C2InSbZr4 [P-6m2] | r2SCAN | mean net atomic charge of Zr from Bader analysis 1.62 e | mean net atomic charge of In from Bader analysis -0.96 e | mean net atomic charge of C from Bader analysis -2.23 e | mean net atomic charge of Sb from Bader analysis -1.05 e
RuBi4Br2 [C2/m] | r2SCAN+rVV10 | elastic stiffness constant C44 1.7 GPa | elastic stiffness constant C55 1.7 GPa | elastic stiffness constant C66 1.7 GPa | elastic stiffness constant C15 3.2 GPa | elastic stiffness constant C25 0.4 GPa | elastic stiffness constant C35 -2.7 GPa